{"compound": "hexagonal FeGe", "space_group": "P6/mmm", "system": "(10-11) surface, 10.6 Å film", "method": "DFT (LDA)", "net magnetization [Bohr magnetons per atom]": 0.6}
{"compound": "NbFeS5", "space_group": "P21/m, no. 11", "system": "two-dimensional (2D) nanosheet, 1 monolayer", "method": "HSEsol", "remark": "doubtful: the cells may be in different spin or electronic states, so their differences needn't come from the stated change", "net magnetization [Bohr magnetons per atom]": 0.2}
{"compound": "NdBr3", "space_group": "Cmcm", "system": "sheet, 2 layers", "method": "rVV10", "net magnetization [Bohr magnetons per atom]": 0.8}
{"compound": "Ce2Ni2Sn", "space_group": "Immm", "method": "PBEsol+SOC", "net magnetization [Bohr magnetons per atom]": 0.1}
{"compound": "Ni5Ge", "space_group": "C2/m, no. 12", "system": "(100) surface, thickness t = 11.0 Å", "method": "DFT-PBEsol", "net magnetization [Bohr magnetons per atom]": 0.2}
{"compound": "La2NiRuO6", "space_group": "P21/c, no. 14", "method": "DFT-PBEsol", "net magnetization [Bohr magnetons per atom]": 0.4}
{"compound": "Cr2Se2ClI", "space_group": "Pmm2, no. 25", "system": "two-dimensional (2D) nanosheet, 1 monolayer", "method": "DFT (LDA)", "net magnetization [Bohr magnetons per atom]": 1.0}
{"compound": "V2TaNbO8", "space_group": "Immm, no. 71", "system": "(010) surface, thickness t = 9.8 Å", "method": "DFT-PBEsol", "net magnetization [Bohr magnetons per atom]": 0.3}
{"compound": "Ti3CoPd2", "space_group": "P4/mmm, no. 123", "method": "HISS", "net magnetization [Bohr magnetons per atom]": 0.6}
{"compound": "Co6BSn2", "space_group": "Fm-3m, no. 225", "system": "(111) surface, thickness t = 8.6 Å", "method": "DFT-HSE06", "remark": "doubtful", "net magnetization [Bohr magnetons per atom]": 1.2}
{"compound": "rocksalt NpSb", "system": "(001) surface, thickness t = 12.2 Å", "method": "PBEsol+D3(BJ)-ATM", "net magnetization [Bohr magnetons per atom]": 2.0}
{"compound": "Pd4Ni2Pt3", "space_group": "Fmm2", "method": "HISS", "net magnetization [Bohr magnetons per atom]": 0.6}
{"compound": "Co3IrAl2Ga2", "space_group": "Pmmm, no. 47", "method": "DFT-HSE06", "net magnetization [Bohr magnetons per atom]": 0.4}
{"compound": "Ti4Ir2Co", "space_group": "R-3m, no. 166", "system": "(10-11) surface, thickness t = 10.9 Å", "method": "HISS", "remark": "doubtful: the run may have ended in a false, metastable or unconverged electronic or spin state", "net magnetization [Bohr magnetons per atom]": 0.3}
{"compound": "FeBi2F8", "space_group": "C2/m, no. 12", "method": "r2SCAN+rVV10", "net magnetization [Bohr magnetons per atom]": 0.4}
{"compound": "MnCu3Te4", "space_group": "P-43m, no. 215", "method": "WC", "net magnetization [Bohr magnetons per atom]": 0.3}
{"compound": "Co2C", "space_group": "Pnnm", "system": "(110) surface, 9.1 Å film", "method": "DFT-PBEsol", "net magnetization [Bohr magnetons per atom]": 0.2}
{"compound": "Ni2Cu", "space_group": "I41/amd, no. 141", "system": "(001) surface, thickness t = 15.7 Å", "method": "DFT-PBEsol", "net magnetization [Bohr magnetons per atom]": 0.3}
{"compound": "TiCu2", "space_group": "P63/mmc, no. 194", "system": "(10-10) surface, thickness t = 12.5 Å", "method": "DFT-r2SCAN", "net magnetization [Bohr magnetons per atom]": 0.6}
{"compound": "Pt3Ga", "system": "slab cut parallel to the (101) plane, ≈9 Å thick, Pt → Co substitution at the outermost Pt sites", "method": "DFT-HSE06", "net magnetization [Bohr magnetons per atom]": 0.6}
{"compound": "FeCu2Pt2Pd4", "space_group": "Imm2, no. 44", "method": "OFR2", "net magnetization [Bohr magnetons per atom]": 0.5}
{"compound": "Pt2Cu", "system": "slab cut parallel to the (0001) plane, ≈13 Å thick, Pt → Ni substitution at the outermost Pt sites", "method": "LDA (VWN)", "remark": "doubtful", "net magnetization [Bohr magnetons per atom]": 0.2}
{"compound": "HNiOCl", "space_group": "P63mc, no. 186", "method": "DFT (LDA)", "net magnetization [Bohr magnetons per atom]": 0.5}
{"compound": "Sc2CrF8", "space_group": "C2/m, no. 12", "system": "(110) surface, thickness t = 5.1 Å", "method": "DFT-r2SCAN", "net magnetization [Bohr magnetons per atom]": 0.4}
{"compound": "FeCo4Ni2", "space_group": "Cm, no. 8", "method": "PBEsol+SOC", "net magnetization [Bohr magnetons per atom]": 1.4}
{"compound": "Sc2VFeO6", "space_group": "P21/c", "method": "DFT-r2SCAN", "net magnetization [Bohr magnetons per atom]": 0.7}
{"compound": "Sc4Ru3Fe", "space_group": "I4/mmm, no. 139", "system": "(100) surface, thickness t = 8.9 Å", "method": "DFT-r2SCAN", "net magnetization [Bohr magnetons per atom]": 0.5}
{"compound": "MnRhP", "space_group": "Pnma, no. 62", "system": "(010) surface, thickness t = 7.2 Å", "method": "DFT-r2SCAN", "net magnetization [Bohr magnetons per atom]": 1.3}
{"compound": "Ru2Ir3Co2", "space_group": "C2/m, no. 12", "system": "(100) surface, thickness t = 4.3 Å", "method": "r2SCAN+rVV10", "net magnetization [Bohr magnetons per atom]": 0.8}
{"compound": "FeBiO4", "space_group": "Cmmm, no. 65", "method": "r2SCAN+rVV10", "net magnetization [Bohr magnetons per atom]": 0.8}
{"compound": "Fe5Co3PdNi", "space_group": "P4mm", "system": "(110) surface, 3.8 Å film", "method": "DFT-PBEsol", "net magnetization [Bohr magnetons per atom]": 2.1}
{"compound": "PuSb", "space_group": "Fm-3m, no. 225", "system": "(001) surface, thickness t = 15.4 Å", "method": "DFT-r2SCAN", "net magnetization [Bohr magnetons per atom]": 2.5}